Simulation summary

r2SCAN meta-GGA predicts that Ca3HfSn2N6 (C2/m) has an average bond length from Hf to its 6 closest atoms of 2.237 angstrom and an average bond length from Sn to its 6 closest atoms of 2.266 angstrom.
r2SCAN meta-GGA predicts that ordered LiHf1.5Zr0.5N3 (Cm) has an average bond length from Hf to its 6 closest atoms of 2.215 angstrom and an average bond length from Zr to its 6 closest atoms of 2.237 angstrom.
r2SCAN+D3(BJ) predicts that ordered Hf1.5Zr0.5SnS2Se4 (Cm) has an average bond length from Hf to its 6 closest atoms of 2.642 angstrom and an average bond length from Zr to its 6 closest atoms of 2.630 angstrom.
HSE06 hybrid DFT predicts that ordered Ba2Hf0.5Zr0.5O4 (Cmmm) has an average bond length from Hf to its 6 closest atoms of 2.080 angstrom.
r2SCAN meta-GGA predicts that HfZrMo2O10 (P-1) has an average bond length from Hf to its 6 closest atoms of 2.085 angstrom.